Q: What does rev-vdW-DF2 give for Mo(C₆H₆)₂ on the (321) surface of molybdenum precovered with 6.6 CO species per nm² (simulation cell of 1.67 nm² in the surface plane) (remark: a bond is so stretched that an adsorbate may be little more than its pieces)?
A: The adsorbate net charge from Bader charge analysis is -1.14 e, the change in surface work function after adsorption is -0.75 eV and the harmonic ν_max of the adsorbate is 3146 1/cm.

Q: What does r²SCAN molecular dynamics give for the recoil ejection of SiH3 from the surface of H-terminated Si(110) with an additional 9.6 H per nm² (T = 0 K, supercell area 1.25 nm², outward normal recoil of the whole SiH₃ species, with its Si atom 2.44 Å deeper than the topmost atom and 1 Si–Si bond to the surface) (remark: this method missed its lab check on differences between elements' cohesive energies; it passes close to another atom; the threshold for a recoil of one of its atoms alone could be quite different)?
A: The threshold recoil energy is 8.07 eV and the threshold recoil energy / frozen-atom removal energy is 2.54.

Q: What does DFT-r2SCAN give for O_i in amorphous InGaZnO₄ with a low mass density of 5.53 g/cm³ (charge -1, with O bonded to Zn at 1.92 Å, Ga at 2.03 Å, In at 2.62 Å) (remark: a learned potential made the glass)?
A: The Bader charge q_Bader of that O is -0.83 e.

Task: estimate the RPBE on r²SCAN+rVV10 geometries result for a short-circuited metal-insulator-metal stack (metal: Al(111), insulator: wurtzite Al₀.₆₇Sc₀.₃₃N(0001)) (8 cation planes thick, ordered alloy with zigzag chains of the rarer cation, fcc Al strained to fit the film, abrupt single-domain model, polarized from bottom to top, with one N moved from the film's outermost layer into the electrode at the bottom interface, one per 55 Å², neutral cell) (remark: not checked against measurements; an electrode reconstructed).
Answer: film-to-electrode N transfer energy ΔE 1.55 eV

Task: estimate the rev-vdW-DF2 on r²SCAN+rVV10 geometries result for one Si atom on free-standing pristine graphene (remark: r2SCAN+rVV10 missed the one such barrier measured; bonds of the sheet break open; the atom probably desorbs more easily than it passes; assumes that the spin changes freely; partly strain, at r2SCAN+rVV10's lattice constant).
Answer: activation barrier for migration from the landing site through the 2D layer 6.33 eV

Task: estimate the HSE06 on r²SCAN geometries result for an In atom (bonded to 5 O at 2.07 to 2.22 Å) in amorphous In-Zn oxide (In:Zn = 2:1) (defect-free, quenched sample 5) (remark: such values missed their lab check, which had only other elements; a learned potential made the glass; the sign means little, as η is near 1).
Answer: C_Q (e²qQ/h) of ¹¹⁵In 112 MHz

Q: What does r²SCAN+rVV10 give for the ligand transfer F* + BBr3 → Br* + BFBr2, which hands Br to a top Hf atom (originally bonded to 6 F) on amorphous HfF₄ model (lateral cell area of 1.39 nm²) (remark: this method missed its lab check on barriers; a more strongly bound state lies off this path; one site of one small amorphous model)?
A: The overall energy barrier, desorption included (largest energy rise from any state to any later state) is 0.30 eV.

Q: What does LC-ωPBE-D3(BJ)/SMD//B3LYP-D4 give for aqueous-phase scission of the silicon–oxygen bond in Si(OH)₂F-OSi(OH)₃ (a molecular model for SiO₂) by the HF₂⁻ ion (with 6 extra explicit water molecules and 1 M etchant, via an associative route) (remark: this method missed its lab check)?
A: The ΔGRC relative to isolated reactants (T = 25 °C) is -10.1 kJ mol⁻¹, the G(TS1) − G(separated reactants) for Si–F bond formation with H transfer at 25 °C is 33.5 kJ mol⁻¹, the free energy ΔG of the reaction intermediate referenced to infinitely separated reactants (adduct, 25 °C) is 0.1 kJ mol⁻¹, the relative Gibbs energy of TS2 (Si-O cleavage and H transfer, 25 °C, separated reactants = 0) is 30.2 kJ mol⁻¹ and the relative free energy of the product complex (PC) at 25 °C, with the sum of the isolated reactants set to zero is -13.1 kJ mol⁻¹.

Task: estimate the DFT-r2SCAN result for an O atom (bonded to 1 In and 2 Ga; 3.34 Å from the defect) at an O vacancy holding two H (charge +2; as one H on metal and a hydroxyl; the missing O was bonded to 3 Ga; nearest metals Ga at 1.8 Å, Ga at 2.3 Å, Ga at 2.7 Å, Ga at 3.0 Å and Ga at 3.0 Å) in amorphous oxide of In and Ga in the atomic ratio 1:2 (remark: such values missed their lab check; a learned potential made the glass).
Answer: ¹⁷O quadrupole coupling C_Q (eQV_zz/h) 5.25 MHz and asymmetry parameter η of the electric field gradient tensor 0.60

Task: estimate the PBEsol on r²SCAN+rVV10 geometries result for a polar Pca2_1 Hf₀.₅Zr₀.₅O₂(001) slab between the Ta faces of two TaC(111) electrodes shorted together (film thickness 8 cation planes, ordered cation arrangement, misfit strain taken up by rock-salt TaC, sharp interfaces, no domain walls, P measured from cubic fluorite) (remark: not checked against measurements).
Answer: E⊥ in the film (normal to the film plane, negative if opposing P) 4.0 MV/cm

Task: estimate the PBEsol on HSE06 geometries result for a Be substitutional on B adjacent to a N vacancy defect in c-BN (charge +1, spin 1/2, about C3v symmetry, nucleus: B with 4 N at 1.55 to 1.60 Å, 2.4 Å from the atom with the most spin, mean of 6 alike).
Answer: a_iso(¹¹B) 4.76 MHz, dipolar hyperfine coupling T of ¹¹B (A∥ = a_iso + 2T) 0.90 MHz, ¹¹B nuclear quadrupole coupling eQV_zz/h 0.60 MHz and net spin within the atom's Voronoi cell 0.007 electrons

Task: estimate the RPBE//rev-vdW-DF2 result for BH2OC(CH3)(CHC(CH3)(O)) adsorbed on Ir(100) (remark: the same calculation in rev-vdW-DF2 missed its lab check; a bond is so stretched that an adsorbate may be little more than its pieces; a lower, chelated state may have been missed; some starts fell apart, so it may be short-lived).
Answer: ΔE_ads (negative for stable adsorption) -0.35 eV and formation energy (gas-phase reference states: BH₃, H₂O, CH₄, H₂) 4.30 eV

Q: What does DFT-HSE06 give for an O vacancy near the interface of SiO₂ with the polar basal-plane faces of 4H-SiC, model 3 (0.6 Å into the amorphous SiO2 from interface 2, the C face, (000-1), of 4H-SiC against SiO2, at a site bonded to 1 C + 1 Si) (remark: one site in one model; one charge is only metastable; not converged with the cell's size; this method missed its lab check)?
A: The Fermi level above the 4H-SiC VBM at which charge states +2 and +1 have equal formation energy is -0.30 eV, the ε(+2/+1) relative to the conduction band minimum of 4H-SiC, measured downward is 3.44 eV, the E(+2/+1) − EV, with EV of amorphous SiO₂ is 2.32 eV, the thermodynamic transition level (+2/+1), energy below the conduction band minimum of amorphous SiO₂ is 5.16 eV, the Fermi level above the 4H-SiC VBM at which charge states +2 and 0 have equal formation energy is -0.99 eV and the ε(+2/0) relative to the conduction band minimum of 4H-SiC, measured downward is 4.12 eV.

Q: What does HISS give for a substitutional Ag atom in C [Fd3̄m] (spin-polarized, total moment 1 μB at charge state +2 and 2 μB at charge state +1) (remark: the spin is unsure; such values missed their lab check)?
A: The photoluminescence linewidth at 0 K for recombination of a conduction-band electron with the defect in charge state +2 is 0.18 eV.

Q: What does rev-vdW-DF2 give for Rh(CH3)(CO)2 adsorbed on Rh(100) (remark: this method missed its lab check)?
A: The E_f (vs. Rh(s), CH₄(g), H₂O(g), H₂(g)) is 2.51 eV.

Task: estimate the optB86b-vdW on r²SCAN geometries result for vacancy-mediated migration of Ni in IrSi [Pnma] (Ir-substitutional, in a pair with V_Ir, axes chosen so that c > a > b, rich limits at Δμi = 0 or zero vacancy formation energy, whichever is reached first, without other compounds) (remark: the same calculation in r2SCAN missed its lab check; an upper bound; diffusion in real samples may be far faster).
Answer: diffusion activation energy at the equilibrium vacancy concentration under Ir-rich conditions 4.36 eV and diffusion activation energy at the equilibrium vacancy concentration under Si-rich conditions 3.06 eV

Q: What does DFT-r2SCAN give for a Cu interstitial in LiNbO3-type LiTaO₃ (remark: the spin is unsure; a lower state may be missing; the guest may have taken a host atom's site)?
A: The number of singly occupied orbitals in the +3 charge state is 2, the number of singly occupied orbitals in the +2 charge state is 1, the number of singly occupied orbitals in the +1 charge state is 0.0, the Cu local moment for q = +3 (PAW sphere) is 0.94 μ_B and the Cu local moment for q = +2 (PAW sphere) is 0.68 μ_B.

Q: What does r²SCAN+rVV10//rev-vdW-DF2 give for the reaction Ni(acac)2(g) + 16 O3(g) → Ni(s) + 10 CO2(g) + 7 H2(g) + 16 O2(g) (acac: acetylacetonate) (remark: this method missed its lab check, putting depositions too far uphill)?
A: The ΔEel for the reaction is -57.79 eV, the Gibbs reaction energy at 200 °C, all gases at 1 bar each is -69.12 eV, the Gibbs reaction energy at 300 °C, all gases at 1 bar each is -71.25 eV and the Gibbs reaction energy at 400 °C, all gases at 1 bar each is -73.37 eV.

Q: What does ωB97X-D3(BJ) give for the transition state for the gas-phase protolysis reaction Pt(CH₂CHCH₂)₂ + HI → Pt(CH₂CHCH₂)I + CH₃CHCH₂ (singlet pathway, elementary step 2 of 2)?
A: The H–C distance (bond formed in the reaction) is 1.75 Å and the bond order (Mayer) of the H–C bond formed on going from reactants to products is 0.28.

Q: What does r²SCAN+rVV10 give for the band of the O-H stretch of hydrogen-bonded OH bonded to Si (the lower in wavenumber of 2 such; one mode per cell) at the reacting site after the step (O)2Hf(NEtMe)2* + H2O → (O)2Hf(NEtMe)(OH)* + HNEtMe (earlier: Hf(NEtMe)4 binds at O-H and loses NEtMe as HNEtMe, then the grafted group loses NEtMe as HNEtMe to another O-H) on a-SiO₂ with 4.1 surface OH sites per nm² (lateral cell size 1.5 nm²) (remark: such values missed their lab check in r2SCAN+rVV10; one small patch, and a learned potential made the glass; the product may have lower forms; rough for a hydrogen-bonded group)?
A: The anharmonic vibrational frequency in the Morse approximation is 3057 1/cm.

Task: estimate the DFT-r2SCAN result for an Ag substitutional on Sn in rutile SnO₂ [P4₂/mnm] (spin-polarized, total moment 1 μB at charge state 0 and 2 μB at charge state -1) (remark: such barriers missed their lab check, and real ones can be far lower).
Answer: height of the crossing point above the initial-state minimum in the configuration coordinate diagram, electron capture at q = 0 0.01 eV, nonradiative electron capture barrier in the Marcus approximation, charge state 0 before capture 0.01 eV and ΔEb for h⁺ capture (Marcus), initial charge state -1 0.01 eV

Task: estimate the DFT-r2SCAN result for Ti2AlN [P63/mmc] (MAX-phase structure, in tension along [2-1-10], other stresses relaxed) (remark: past the first instability in r2SCAN).
Answer: lowest normal-mode frequency of a small supercell at tensile strain ε = 20% (centre-of-mass translations omitted, negative for an unstable mode) -2.07 THz and lowest normal-mode frequency of a small supercell at tensile strain ε = 22.5% (centre-of-mass translations omitted, negative for an unstable mode) -3.44 THz

Task: estimate the DD-r²SCAN result for a P substitutional on N adjacent to a N vacancy defect in hexagonal GaN (spin state with total moment 0 μB for defect charge +1 and 1 μB for defect charge 0, metastable form of the defect at charge +1) (remark: such values missed their lab check).
Answer: FWHM at 0 K of the luminescence from hole capture by a centre of charge 0 0.40 eV

Task: estimate the harmonic transition-state theory on optB88-vdW//rev-vdW-DF2 result for the reaction Mo(cyclo[CCHCHCHCH])* → Mo* + cyclo[CCHCHCHCH]* on Mo/N-terminated β-Mo2N(001) (remark: the same calculation in rev-vdW-DF2 missed its lab check on barriers; DFT didn't follow the whole path).
Answer: log₁₀ of the forward rate constant kf (s⁻¹) at 200 °C -1.3, log₁₀ of the forward rate constant kf (s⁻¹) at 300 °C 1.3, log₁₀ of the forward rate constant kf (s⁻¹) at 400 °C 3.2 and 300 °C reverse rate constant per site at unit coverages, log10(k/s⁻¹) 5.5